Simulation summary

formula, space group, case, method, strain perpendicular to the (0001) plane [%]
InGaSe2, P-3m1, -2.4% biaxial strain in the (0001) plane, PBE+D3(BJ), 1.319
Ni3 Pb1 S2 Sn1, "R-3m, no. 166", -1.2% biaxial strain in the (0001) plane, DFT (PBE), 1.509
C1 Ge2 Pb1, "P3m1, no. 156", -1% biaxial strain in the (0001) plane, rev-vdW-DF2, 0.815
manganese selenide, "R-3m, no. 166", +1% biaxial strain in the (0001) plane, DFT (PBE), -0.897